Simulation summary

C26H36N2O6P2 (space group No. 2); r2SCAN+rVV10; electron effective mass: 11.00 electron masses